First-principles data

Q: What does DFT-PBEsol give for 4H-silicon carbide (P6_3mc) (initial space group P63mc)?
A: The calculated band-gap energy is 2.18 eV.
When it is measured, the band gap is 3.3 eV (4H).

Task: estimate the DFT-PBE result for monoclinic K2GeBr6 (P2_1/c).
Answer: total energy with respect to the P4/mnc structure -3.23 meV/atom